Relaxed structures from a DFT study of interstitial Fe in MgZn7Se8 (F-43m)

They can include metastable forms and reference structures, such as a clean host or a free molecule. Learned potentials proposed many of the starting structures, and made any amorphous part.

A periodic cell (FeMg8Se64Zn56, atomic moments summing to 2.1 μB), relaxed in r2SCAN:
129
Lattice="-11.4043 0 11.4043 0 11.4043 11.4043 -11.4043 11.4043 0" pbc="T T T"
Mg -5.695 5.702 0.008
Zn -8.537 8.549 0.015
Zn -5.698 2.859 2.865
Zn -8.546 5.699 2.86
Zn -11.389 8.55 2.866
Zn -14.248 11.403 2.855
Se -4.265 4.276 4.278
Se -7.131 7.147 4.274
Se -9.981 9.992 4.268
Se -12.826 12.836 4.273
Zn -8.548 2.854 5.713
Mg -11.399 5.702 5.707
Zn -5.745 5.679 5.657
Zn -14.249 8.555 5.704
Zn -8.587 8.558 5.692
Mg -17.103 11.405 5.705
Zn -11.404 11.41 5.702
Mg -5.667 11.372 5.737
Zn -14.247 14.256 5.71
Se -7.126 4.276 7.139
Se -4.234 7.005 7.132
Se -12.826 9.98 7.13
Se -7.239 9.982 7.134
Se -9.979 12.84 7.12
Se -9.948 7.16 7.164
Se -15.643 12.862 7.163
Se -12.829 15.623 7.164
Fe -3.331 9.062 8.176
Zn -5.759 8.632 8.494
Zn -11.412 2.857 8.564
Zn -14.252 5.709 8.556
Zn -8.547 5.719 8.561
Zn -17.103 8.555 8.558
Zn -11.403 8.558 8.554
Zn -19.952 11.402 8.559
Zn -14.25 11.408 8.557
Zn -8.588 11.423 8.561
Zn -11.388 14.242 8.564
Zn -17.096 14.256 8.558
Zn -14.209 17.038 8.586
Zn -8.535 17.097 8.565
Se -7.142 7.185 9.923
Se -9.974 4.28 9.977
Se -12.825 7.13 9.981
Se -9.947 9.945 9.951
Se -15.675 9.979 9.981
Se -18.531 12.834 9.979
Se -7.14 12.849 9.963
Se -12.854 12.857 9.954
Se -15.638 15.629 9.969
Se -9.965 15.669 9.986
Se -12.803 18.509 10.002
Se -4.274 9.985 10.166
Zn -14.244 2.853 11.396
Zn -8.552 2.861 11.407
Zn -11.398 5.707 11.406
Mg -5.697 5.718 11.389
Zn -14.252 8.556 11.406
Zn -8.542 8.554 11.393
Zn -17.104 11.409 11.403
Mg -11.401 11.399 11.41
Zn -14.244 14.245 11.418
Zn -8.553 14.26 11.418
Zn -11.377 17.083 11.431
Zn -5.777 11.488 11.46
Zn -14.211 19.926 11.476
Se -12.827 4.278 12.831
Se -9.97 7.135 12.829
Se -18.534 9.988 12.829
Se -7.135 9.977 12.845
Se -15.685 12.837 12.828
Se -4.269 12.844 12.843
Se -12.823 15.669 12.845
Se -9.964 18.526 12.845
Se -15.642 7.16 12.863
Se -12.857 9.943 12.864
Se -21.352 12.864 12.854
Se -9.943 12.857 12.868
Se -7.154 15.647 12.871
Se -18.557 15.657 12.856
Se -15.642 18.541 12.885
Se -12.831 21.35 12.889
Zn -8.55 5.705 14.25
Zn -17.108 8.559 14.23
Zn -14.251 11.417 14.227
Zn -11.396 2.859 14.251
Zn -14.242 5.717 14.261
Zn -11.408 8.548 14.261
Zn -19.95 11.424 14.258
Zn -8.554 11.407 14.267
Zn -17.115 14.258 14.259
Zn -11.395 14.255 14.262
Zn -14.247 17.101 14.268
Zn -17.096 19.958 14.259
Se -15.659 9.969 15.595
Se -21.346 15.654 15.646
Se -12.876 7.182 15.663
Se -9.971 9.972 15.681
Se -12.845 12.842 15.676
Se -18.544 12.851 15.662
Se -7.159 12.865 15.655
Se -9.94 15.645 15.657
Se -15.687 15.691 15.673
Se -18.531 18.536 15.679
Se -12.854 18.562 15.655
Se -15.642 21.351 15.651
Mg -11.409 5.711 17.102
Zn -14.3 8.615 17.082
Zn -11.37 11.462 17.054
Zn -19.948 14.256 17.095
Zn -14.252 14.3 17.095
Zn -17.104 17.114 17.107
Zn -19.951 19.956 17.116
Se -12.69 9.949 18.534
Se -9.974 12.836 18.543
Se -15.68 12.948 18.53
Se -18.537 15.689 18.526
Se -15.677 18.535 18.535
Se -12.857 15.656 18.571
Se -21.322 18.534 18.569
Se -18.561 21.35 18.57
Zn -14.329 11.48 19.899
Zn -17.115 14.297 19.96
Zn -22.735 19.92 19.991
Se -12.882 12.851 21.327
Se -15.641 15.655 21.356
Se -18.555 18.561 21.359
Se -21.326 21.347 21.376
Mg -11.414 11.408 22.796

A periodic cell (FeMg8Se64Zn56, charge +1, atomic moments summing to 2.9 μB), relaxed in r2SCAN:
129
Lattice="-11.4043 0 11.4043 0 11.4043 11.4043 -11.4043 11.4043 0" pbc="T T T"
Zn -2.845 2.848 0.015
Mg -5.698 5.696 0.018
Zn -8.55 8.552 0.018
Mg -11.401 11.398 0.024
Zn -0.008 2.852 2.849
Zn -2.849 0.015 2.851
Zn -5.706 2.859 2.865
Zn -8.546 5.699 2.864
Zn -2.855 5.707 2.863
Zn -5.694 8.544 2.865
Zn -11.39 8.553 2.854
Zn -8.547 11.393 2.852
Se -4.278 4.278 4.287
Se -7.123 7.122 4.288
Se -9.972 9.975 4.277
Se -12.831 12.834 4.277
Mg -5.702 0.007 5.709
Zn -8.55 2.851 5.72
Zn -2.854 2.856 5.707
Mg -11.391 5.696 5.71
Zn -5.7 5.703 5.715
Mg -0.007 5.7 5.71
Zn -8.549 8.55 5.706
Zn -2.844 8.55 5.723
Zn -14.252 8.553 5.697
Zn -11.402 11.407 5.694
Mg -5.695 11.387 5.711
Se -7.126 4.273 7.14
Se -4.272 7.126 7.141
Se -12.83 9.977 7.121
Se -9.974 12.833 7.12
Se -9.942 7.158 7.165
Se -7.159 9.941 7.165
Se -15.648 12.863 7.164
Se -12.864 15.647 7.165
Zn -11.402 8.556 8.545
Zn -14.252 11.409 8.548
Zn -8.553 11.406 8.546
Zn -11.405 14.255 8.548
Zn -11.386 2.831 8.591
Zn -5.701 2.849 8.55
Zn -14.25 5.7 8.593
Zn -8.552 5.704 8.551
Zn -2.847 5.704 8.553
Zn -17.107 8.556 8.596
Zn -5.7 8.555 8.552
Zn -19.971 11.421 8.595
Zn -2.83 11.386 8.59
Zn -5.696 14.252 8.588
Zn -8.554 17.11 8.592
Zn -11.419 19.971 8.597
Se -7.166 7.167 9.939
Se -9.949 9.95 9.936
Se -12.855 12.856 9.94
Se -15.634 15.633 9.936
Se -9.969 4.279 9.993
Se -12.825 7.136 9.985
Se -15.668 9.978 9.985
Se -4.28 9.969 9.994
Se -18.524 12.836 9.998
Se -7.135 12.829 9.982
Se -9.977 15.669 9.983
Se -12.837 18.522 9.999
Mg -5.698 5.696 11.347
Zn -8.574 2.832 11.389
Zn -11.423 5.695 11.402
Zn -14.253 8.553 11.418
Zn -8.557 8.562 11.389
Zn -2.831 8.576 11.388
Zn -17.112 11.38 11.404
Mg -11.403 11.401 11.402
Zn -5.693 11.43 11.399
Zn -14.245 14.248 11.394
Zn -8.553 14.255 11.416
Zn -11.378 17.113 11.403
Se -12.834 4.277 12.841
Se -10.014 7.152 12.803
Se -18.525 9.967 12.843
Se -7.151 10.018 12.801
Se -15.653 12.787 12.806
Se -4.278 12.836 12.841
Se -12.787 15.654 12.804
Se -9.97 18.527 12.843
Se -15.644 7.159 12.872
Se -12.856 9.946 12.869
Se -21.34 12.865 12.874
Se -9.949 12.856 12.867
Se -7.163 15.643 12.873
Se -18.532 15.676 12.893
Se -15.681 18.53 12.895
Se -12.869 21.339 12.876
Zn -8.654 5.721 14.232
Zn -5.72 8.664 14.232
Zn -17.088 14.147 14.234
Zn -14.145 17.09 14.23
Zn -11.422 8.56 14.275
Zn -14.245 11.383 14.275
Zn -8.56 11.426 14.272
Zn -11.383 14.247 14.272
Fe -17.095 17.099 14.799
Se -15.525 15.528 15.627
Se -18.675 18.68 15.63
Se -12.865 7.16 15.662
Se -15.639 9.933 15.663
Se -9.993 9.993 15.697
Se -18.562 12.847 15.659
Se -12.808 12.807 15.697
Se -7.162 12.865 15.661
Se -21.358 15.644 15.654
Se -9.937 15.64 15.66
Se -12.85 18.564 15.655
Se -15.641 21.36 15.654
Zn -11.401 11.402 17.149
Zn -19.952 14.259 17.101
Zn -8.666 8.667 17.266
Zn -14.142 14.142 17.259
Zn -17.109 17.114 17.253
Se -12.827 9.969 18.556
Se -15.656 12.827 18.612
Se -9.971 12.829 18.555
Se -18.542 15.669 18.566
Se -12.83 15.656 18.613
Se -15.665 18.545 18.567
Se -21.38 18.55 18.614
Se -18.55 21.379 18.615
Se -12.855 12.853 21.376
Se -15.643 15.642 21.369
Se -18.563 18.561 21.372
Se -21.349 21.348 21.377

A periodic cell (FeMg8Se64Zn56, charge +3, atomic moments summing to 4.4 μB), relaxed in r2SCAN:
129
Lattice="-11.4043 0 11.4043 0 11.4043 11.4043 -11.4043 11.4043 0" pbc="T T T"
Mg -5.702 5.697 0.003
Mg -11.403 11.4 0.003
Zn -2.85 0.041 2.83
Zn -5.704 2.866 2.842
Zn -0.04 2.851 2.828
Zn -8.538 5.701 2.84
Zn -2.869 5.702 2.84
Zn -5.704 8.535 2.838
Zn -11.362 8.552 2.833
Zn -8.553 11.364 2.831
Se -4.276 4.273 4.263
Se -7.13 7.126 4.264
Se -9.979 9.978 4.265
Se -12.827 12.827 4.263
Mg -5.701 0.02 5.686
Zn -2.855 2.855 5.68
Mg -11.378 5.695 5.689
Zn -5.704 5.701 5.672
Mg -0.024 5.698 5.684
Zn -8.551 8.55 5.682
Zn -14.238 8.569 5.707
Zn -11.404 11.406 5.689
Mg -5.699 11.374 5.687
Zn -8.568 14.24 5.706
Se -7.129 4.273 7.104
Se -4.278 7.124 7.104
Se -9.955 7.17 7.139
Se -12.825 9.983 7.117
Se -7.172 9.952 7.14
Se -9.983 12.825 7.116
Se -15.637 12.853 7.138
Se -12.855 15.635 7.139
Zn -5.696 2.848 8.488
Zn -8.557 5.709 8.49
Zn -2.849 5.696 8.49
Zn -11.405 8.556 8.537
Zn -5.709 8.555 8.492
Zn -14.253 11.407 8.538
Zn -8.556 11.406 8.537
Zn -11.407 14.253 8.538
Zn -14.25 5.695 8.592
Zn -17.113 8.557 8.593
Zn -2.83 11.392 8.56
Zn -5.695 14.248 8.59
Zn -8.558 17.111 8.592
Se -7.192 7.189 9.894
Se -9.959 9.958 9.92
Se -12.85 12.849 9.924
Se -15.617 15.614 9.893
Se -9.987 4.308 9.953
Se -12.828 7.136 9.969
Se -15.672 9.979 9.97
Se -4.311 9.98 9.956
Se -18.498 12.819 9.953
Se -7.138 12.826 9.969
Se -9.981 15.668 9.97
Se -12.822 18.493 9.955
Zn -8.715 2.69 11.207
Mg -5.702 5.7 11.192
Zn -2.692 8.709 11.214
Zn -11.446 5.699 11.395
Zn -14.263 8.547 11.4
Zn -8.575 8.575 11.356
Zn -17.111 11.363 11.396
Mg -11.405 11.401 11.394
Zn -5.7 11.446 11.394
Zn -14.236 14.234 11.359
Zn -8.55 14.259 11.4
Zn -11.362 17.107 11.396
Se -12.844 4.275 12.817
Se -10.009 7.161 12.793
Se -12.865 9.944 12.848
Se -18.532 9.962 12.817
Se -7.163 10.006 12.793
Se -15.648 12.797 12.797
Se -4.279 12.84 12.819
Se -9.948 12.86 12.847
Se -12.801 15.643 12.796
Se -9.966 18.527 12.819
Se -15.648 7.159 12.851
Se -21.342 12.866 12.873
Se -7.163 15.643 12.852
Se -18.513 15.697 12.901
Se -15.698 18.51 12.9
Se -12.868 21.339 12.876
Zn -8.748 5.724 14.242
Zn -5.722 8.749 14.243
Zn -17.091 14.059 14.245
Zn -14.058 17.089 14.246
Zn -11.453 8.555 14.256
Zn -14.255 11.358 14.257
Zn -8.556 11.451 14.255
Zn -11.359 14.253 14.256
Fe -17.105 17.102 14.291
Se -12.876 7.154 15.638
Se -15.651 9.928 15.636
Se -9.996 9.991 15.65
Se -7.157 12.871 15.639
Se -21.368 15.622 15.648
Se -9.932 15.646 15.637
Se -15.622 21.366 15.65
Se -18.586 12.838 15.653
Se -12.815 12.811 15.652
Se -15.704 15.701 15.662
Se -18.509 18.506 15.663
Se -12.839 18.584 15.655
Zn -14.259 8.548 17.092
Zn -11.407 11.402 17.12
Zn -8.553 14.254 17.094
Zn -8.769 8.767 17.315
Zn -14.045 14.043 17.312
Zn -17.109 17.11 17.321
Se -12.834 9.97 18.525
Se -9.978 12.827 18.526
Se -15.669 12.835 18.582
Se -18.557 15.651 18.562
Se -12.842 15.666 18.583
Se -21.372 18.537 18.581
Se -15.652 18.556 18.563
Se -18.541 21.368 18.582
Zn -11.414 8.571 19.959
Zn -8.573 11.412 19.959
Zn -11.396 14.233 19.962
Se -12.857 12.853 21.349
Se -21.355 21.351 21.345
Se -15.645 15.641 21.351
Se -18.566 18.562 21.353
Zn -14.252 14.25 22.797
Zn -19.962 19.958 22.796

A periodic cell (FeMg8Se64Zn56, charge +2, atomic moments summing to 3.7 μB), relaxed in r2SCAN:
129
Lattice="-11.4043 0 11.4043 0 11.4043 11.4043 -11.4043 11.4043 0" pbc="T T T"
Zn -8.554 5.704 2.85
Zn -11.407 8.556 2.853
Se -4.302 4.297 4.244
Se -12.81 12.809 4.246
Se -7.135 7.136 4.269
Se -9.975 9.976 4.271
Zn -2.853 2.855 5.518
Zn -5.72 5.715 5.684
Zn -8.556 8.557 5.703
Zn -11.392 11.399 5.687
Mg -5.7 11.405 5.705
Se -7.157 4.297 7.102
Se -4.304 7.159 7.101
Se -12.805 9.946 7.102
Se -15.656 12.84 7.147
Se -9.952 12.81 7.108
Se -9.945 7.16 7.154
Se -7.164 9.945 7.156
Se -12.859 15.663 7.154
Zn -5.878 2.856 8.549
Zn -8.58 5.715 8.563
Zn -2.851 5.905 8.552
Zn -11.391 8.526 8.564
Zn -5.717 8.583 8.565
Zn -14.257 11.206 8.552
Zn -8.528 11.395 8.564
Fe -14.26 14.248 8.553
Zn -11.231 14.258 8.556
Se -7.166 7.164 9.934
Se -9.939 9.937 9.933
Se -9.983 4.275 9.976
Se -12.831 7.124 9.977
Se -15.706 9.946 10.004
Se -4.276 9.981 9.977
Se -18.559 12.811 9.997
Se -12.856 12.841 9.956
Se -7.124 12.83 9.977
Se -15.653 15.664 9.954
Se -9.951 15.7 10.003
Se -12.804 18.563 10.004
Zn -8.581 2.864 11.414
Zn -11.406 5.703 11.402
Zn -14.245 8.526 11.417
Zn -19.956 8.555 11.403
Zn -8.553 8.552 11.412
Zn -2.864 8.583 11.417
Zn -17.122 11.399 11.417
Zn -5.703 11.405 11.402
Zn -8.528 14.243 11.417
Zn -11.39 17.118 11.421
Mg -5.7 17.101 11.401
Mg -5.769 5.768 11.471
Mg -11.339 11.331 11.47
Zn -14.255 14.256 11.587
Se -12.832 4.275 12.824
Se -9.98 7.125 12.829
Se -18.538 9.976 12.834
Se -7.128 9.977 12.829
Se -4.276 12.83 12.823
Se -9.974 18.539 12.836
Se -15.655 7.16 12.863
Se -12.876 9.937 12.871
Se -15.702 12.808 12.86
Se -21.349 12.859 12.862
Se -9.943 12.871 12.867
Se -18.571 15.634 12.868
Se -12.806 15.7 12.861
Se -7.164 15.651 12.864
Se -15.636 18.569 12.868
Se -12.858 21.349 12.864
Zn -11.393 2.864 14.225
Zn -14.245 5.716 14.227
Zn -2.864 11.395 14.226
Zn -5.716 14.243 14.227
Zn -8.555 5.71 14.255
Zn -17.106 8.557 14.252
Zn -11.397 8.552 14.257
Zn -5.712 8.552 14.253
Zn -19.958 11.41 14.255
Zn -14.244 11.394 14.283
Zn -8.555 11.396 14.254
Zn -11.392 14.243 14.283
Zn -17.119 14.268 14.284
Zn -14.267 17.12 14.283
Se -12.875 7.164 15.643
Se -15.653 9.944 15.645
Se -18.566 12.858 15.649
Se -7.165 12.871 15.642
Se -21.346 15.634 15.642
Se -9.943 15.651 15.646
Se -12.857 18.564 15.648
Se -15.636 21.341 15.638
Se -9.98 9.977 15.681
Se -12.831 12.83 15.686
Se -15.68 15.679 15.686
Se -18.533 18.529 15.681
Mg -11.34 5.766 17.041
Mg -5.77 11.33 17.037
Zn -14.244 8.583 17.092
Zn -8.557 8.551 17.097
Zn -11.406 11.405 17.107
Zn -8.58 14.243 17.093
Zn -19.931 14.268 17.095
Zn -14.257 14.257 17.118
Zn -17.107 17.107 17.107
Mg -11.406 17.101 17.109
Zn -14.268 19.931 17.091
Se -12.831 9.981 18.533
Se -9.984 12.83 18.532
Se -18.529 15.679 18.534
Se -15.681 18.528 18.532
Se -15.649 12.861 18.564
Se -12.863 15.649 18.565
Se -21.346 18.568 18.576
Se -18.574 21.341 18.576
Zn -11.391 8.583 19.945
Zn -8.58 11.395 19.945
Zn -19.932 17.119 19.947
Zn -17.122 19.931 19.945
Zn -14.256 11.417 19.957
Zn -17.097 14.257 19.956
Zn -11.416 14.257 19.957
Zn -14.257 17.099 19.956
Se -15.648 15.648 21.348
Se -12.862 12.861 21.351
Se -18.567 18.564 21.356
Se -21.346 21.349 21.354
Mg -11.406 11.405 22.805
Zn -14.255 14.257 22.795

A periodic cell (FeMg8Se64Zn56, charge +2, atomic moments summing to 3.7 μB), relaxed in r2SCAN:
129
Lattice="-11.4043 0 11.4043 0 11.4043 11.4043 -11.4043 11.4043 0" pbc="T T T"
Mg -5.701 5.703 0
Zn -11.405 8.549 2.891
Zn -14.262 11.405 2.891
Zn -8.555 11.41 2.854
Se -4.26 4.261 4.268
Se -7.143 7.145 4.27
Se -9.979 9.985 4.282
Se -12.827 12.833 4.281
Zn -5.845 5.56 5.564
Mg -11.411 5.701 5.71
Zn -14.258 8.554 5.72
Zn -8.589 8.551 5.709
Mg -17.106 11.399 5.71
Zn -11.414 11.401 5.713
Zn -14.26 14.226 5.711
Se -4.273 7.114 7.113
Se -12.834 9.977 7.134
Se -7.183 9.964 7.147
Se -9.979 12.831 7.126
Se -12.845 15.628 7.149
Se -7.141 4.264 7.151
Se -9.958 7.163 7.166
Se -15.647 12.854 7.166
Zn -11.411 2.882 8.558
Zn -14.258 5.715 8.556
Zn -8.589 5.707 8.553
Zn -17.098 8.554 8.557
Zn -11.421 8.555 8.557
Zn -5.847 8.554 8.555
Fe -2.942 8.553 8.562
Zn -19.928 11.403 8.555
Zn -14.258 11.394 8.558
Zn -8.59 11.405 8.56
Zn -17.103 14.226 8.553
Zn -11.406 14.226 8.562
Zn -14.236 16.969 8.577
Se -9.956 9.943 9.945
Se -12.866 12.854 9.948
Se -9.98 4.276 9.986
Se -12.834 7.128 9.981
Se -7.18 7.143 9.966
Se -15.682 9.976 9.981
Se -4.269 9.988 10.003
Se -18.533 12.831 9.986
Se -7.144 12.84 9.966
Se -15.663 15.628 9.965
Se -9.975 15.672 9.968
Se -12.823 18.538 9.984
Zn -14.264 2.884 11.408
Zn -11.413 5.71 11.402
Zn -19.928 8.546 11.41
Zn -14.258 8.555 11.396
Zn -8.588 8.558 11.404
Mg -22.792 11.413 11.419
Zn -17.103 11.4 11.401
Mg -11.411 11.399 11.405
Zn -14.251 14.227 11.407
Zn -19.959 14.258 11.41
Zn -8.564 14.259 11.426
Mg -17.118 17.091 11.42
Zn -11.296 16.996 11.524
Zn -5.851 11.55 11.556
Zn -14.239 19.941 11.565
Se -12.829 4.274 12.835
Se -9.979 7.123 12.833
Se -18.535 9.982 12.835
Se -7.143 9.957 12.847
Se -15.687 12.831 12.832
Se -4.261 12.841 12.849
Se -12.849 15.671 12.843
Se -9.974 18.548 12.844
Se -15.649 7.161 12.857
Se -12.868 9.942 12.859
Se -21.347 12.868 12.87
Se -9.958 12.856 12.864
Se -18.571 15.644 12.87
Se -7.161 15.652 12.862
Se -15.668 18.544 12.891
Se -12.843 21.37 12.894
Zn -14.264 5.704 14.226
Zn -17.11 8.547 14.225
Zn -11.407 8.557 14.227
Zn -14.253 11.407 14.226
Zn -8.565 11.419 14.266
Zn -22.806 14.258 14.258
Zn -17.111 14.258 14.258
Zn -11.398 14.254 14.261
Zn -5.726 14.255 14.261
Zn -19.958 17.105 14.257
Zn -14.251 17.105 14.294
Zn -8.562 17.09 14.258
Zn -17.107 19.963 14.293
Se -12.846 7.139 15.63
Se -15.67 9.963 15.625
Se -18.571 12.868 15.646
Se -21.345 15.644 15.645
Se -9.976 9.958 15.68
Se -12.852 12.835 15.679
Se -7.162 12.855 15.66
Se -9.955 15.648 15.657
Se -15.688 15.679 15.686
Se -18.535 18.527 15.685
Se -12.866 18.566 15.663
Se -15.647 21.347 15.661
Zn -14.241 8.572 16.957
Zn -11.299 11.514 17.001
Mg -17.12 11.417 17.094
Zn -19.959 14.258 17.105
Zn -14.259 14.284 17.114
Zn -8.563 14.251 17.098
Mg -22.793 17.094 17.099
Zn -17.104 17.113 17.117
Zn -19.931 19.959 17.114
Se -12.827 9.967 18.539
Se -18.535 15.678 18.533
Se -15.682 18.532 18.538
Se -9.976 12.834 18.557
Se -15.672 12.88 18.554
Se -12.87 15.652 18.573
Se -21.329 18.543 18.554
Se -18.56 21.346 18.572
Zn -14.24 11.547 19.943
Zn -17.11 14.288 19.967
Zn -19.929 17.105 19.969
Zn -22.672 19.957 19.963
Se -12.848 12.88 21.376
Se -15.647 15.654 21.351
Se -18.558 18.565 21.353
Se -21.326 21.364 21.373

A periodic cell (FeMg4Se32Zn28, charge +2, atomic moments summing to 3.8 μB), relaxed in r2SCAN with forces of up to 0.12 eV/Å left:
65
Lattice="0 11.4043 0 -11.4043 0 0 0 0 11.4043" pbc="T T T"
Zn -5.754 0.032 0.043
Zn -8.531 2.846 0.039
Zn -2.894 2.891 0.015
Mg -5.727 5.731 0.018
Zn -0.034 5.757 0.048
Zn -2.851 8.535 0.037
Zn -8.568 8.567 0.03
Se -4.269 1.435 1.427
Se -1.434 4.272 1.427
Se -9.999 7.161 1.448
Se -7.155 10.004 1.446
Se -9.973 1.476 1.458
Se -7.182 4.268 1.472
Se -4.264 7.184 1.472
Se -1.472 9.972 1.459
Zn -5.743 2.85 2.819
Zn -2.848 5.742 2.82
Zn -8.569 0.033 2.854
Zn -11.386 2.886 2.856
Zn -8.569 5.737 2.859
Zn -5.737 8.569 2.858
Zn -0.033 8.566 2.859
Zn -2.889 11.378 2.853
Se -9.952 4.263 4.242
Se -4.363 4.37 4.207
Se -4.259 9.948 4.248
Se -1.449 1.449 4.331
Se -7.168 1.477 4.254
Se -7.156 7.162 4.289
Se -1.471 7.163 4.255
Se -9.969 9.976 4.261
Zn -3 2.984 5.515
Zn -8.559 2.887 5.673
Mg -0.002 5.703 5.697
Zn -5.756 5.753 5.726
Zn -2.896 8.534 5.673
Zn -8.57 8.563 5.73
Zn -11.353 11.335 5.657
Mg -5.716 11.396 5.688
Se -10.023 1.451 7.142
Se -7.137 4.277 7.127
Se -4.279 7.132 7.135
Se -1.442 9.992 7.136
Se -4.195 1.483 7.156
Se -1.482 4.187 7.171
Se -9.968 7.164 7.167
Se -7.17 9.968 7.17
Fe -1.555 1.532 7.275
Zn -8.528 5.745 8.54
Zn -5.743 8.531 8.546
Zn -5.734 2.899 8.591
Zn -2.895 5.715 8.59
Zn -11.382 8.537 8.594
Zn -2.984 11.202 8.639
Zn -8.561 11.379 8.587
Zn -11.212 3.011 8.671
Se -1.456 1.484 9.863
Se -7.139 1.437 9.969
Se -4.266 4.259 9.963
Se -1.443 7.135 9.974
Se -7.182 7.184 9.96
Se -9.955 9.947 9.956
Se -9.913 4.378 10.065
Se -4.361 9.93 10.056
Mg -11.401 11.4 11.401

A periodic cell (FeMg8Se64Zn56, atomic moments summing to 2.1 μB), relaxed in r2SCAN:
129
Lattice="-11.4043 0 11.4043 0 11.4043 11.4043 -11.4043 11.4043 0" pbc="T T T"
Mg -11.404 11.401 0.002
Zn -0.007 2.847 2.845
Zn -2.887 5.607 2.817
Zn -5.816 8.53 2.817
Zn -8.565 11.401 2.844
Se -4.31 4.241 4.269
Se -7.162 7.095 4.271
Se -9.986 9.971 4.269
Se -12.833 12.825 4.271
Zn -8.552 2.855 5.703
Zn -2.852 2.85 5.695
Zn -5.692 5.712 5.697
Zn -8.565 8.547 5.694
Mg -17.101 11.403 5.702
Zn -11.408 11.402 5.698
Mg -5.722 11.428 5.737
Zn -8.546 14.234 5.696
Mg -11.308 17.025 5.791
Se -7.124 4.282 7.125
Se -4.26 7.147 7.106
Se -12.838 9.97 7.118
Se -9.978 12.82 7.127
Se -9.949 7.153 7.156
Se -7.167 9.929 7.157
Se -15.648 12.866 7.158
Se -12.869 15.625 7.176
Zn -2.858 5.71 8.54
Zn -11.415 8.544 8.538
Zn -5.698 8.541 8.543
Zn -14.261 11.401 8.541
Zn -8.557 11.388 8.547
Zn -5.71 14.247 8.549
Zn -8.551 0.009 8.553
Zn -11.403 2.855 8.553
Zn -5.701 2.858 8.551
Zn -8.552 5.703 8.553
Zn -2.852 11.409 8.574
Zn -11.409 14.237 8.559
Zn -8.545 17.093 8.561
Zn -11.406 19.961 8.571
Se -12.839 7.096 9.945
Se -7.16 7.158 9.944
Se -9.95 9.927 9.935
Se -15.72 9.978 9.937
Se -12.869 12.849 9.943
Se -15.641 15.645 9.942
Se -9.982 4.283 9.982
Se -4.281 9.968 9.974
Se -18.528 12.834 9.98
Se -7.134 12.816 9.972
Se -9.983 15.669 9.976
Se -12.834 18.526 9.976
Zn -14.294 8.53 11.294
Zn -8.554 2.857 11.401
Zn -11.412 5.712 11.413
Zn -8.561 8.541 11.403
Zn -2.854 8.551 11.402
Zn -17.1 11.411 11.409
Mg -11.362 11.433 11.379
Zn -5.708 11.39 11.396
Zn -14.267 14.236 11.407
Zn -8.556 14.248 11.398
Zn -2.865 14.235 11.384
Mg -17.107 17.098 11.399
Zn -11.417 17.096 11.399
Mg -5.711 17.093 11.396
Zn -8.575 19.942 11.384
Se -12.91 9.956 12.703
Se -12.838 4.243 12.798
Se -9.996 7.145 12.845
Se -18.571 9.978 12.791
Se -7.131 9.968 12.822
Se -15.662 12.802 12.849
Se -4.285 12.816 12.82
Se -12.838 15.668 12.824
Se -9.991 18.521 12.82
Se -15.654 7.165 12.861
Se -21.351 12.865 12.858
Se -9.938 12.862 12.874
Se -18.566 15.644 12.864
Se -7.167 15.638 12.853
Se -15.651 18.559 12.858
Se -12.866 21.346 12.859
Zn -8.561 5.706 14.242
Zn -5.704 8.55 14.249
Zn -2.855 11.401 14.25
Zn -17.104 14.237 14.24
Zn -5.72 14.234 14.241
Zn -14.26 17.101 14.249
Zn -8.576 17.086 14.238
Zn -11.412 19.952 14.249
Zn -11.354 8.598 14.32
Zn -14.205 11.378 14.304
Zn -8.526 11.41 14.252
Zn -11.412 14.258 14.254
Fe -13.773 8.797 14.687
Se -15.791 9.943 15.605
Se -18.565 12.849 15.639
Se -21.332 15.622 15.636
Se -9.951 15.64 15.645
Se -12.867 18.557 15.643
Se -15.652 21.346 15.642
Se -12.838 6.907 15.687
Se -9.922 10.005 15.703
Se -12.818 12.841 15.692
Se -7.157 12.862 15.654
Se -15.686 15.667 15.669
Se -18.533 18.523 15.673
Zn -14.192 8.595 17.129
Zn -11.407 11.394 17.103
Zn -14.257 14.259 17.098
Zn -17.113 17.093 17.091
Mg -11.409 17.1 17.101
Zn -19.931 19.959 17.108
Zn -14.262 19.951 17.096
Se -9.976 12.834 18.534
Se -18.536 15.668 18.526
Se -15.691 18.519 18.517
Se -12.813 9.999 18.575
Se -15.638 12.861 18.569
Se -12.866 15.639 18.558
Se -21.328 18.581 18.584
Se -18.563 21.355 18.567
Zn -14.272 17.085 19.934
Zn -17.126 19.942 19.934
Se -15.66 15.638 21.343
Se -18.567 18.555 21.347
Se -21.347 21.354 21.347
Se -12.857 12.862 21.351
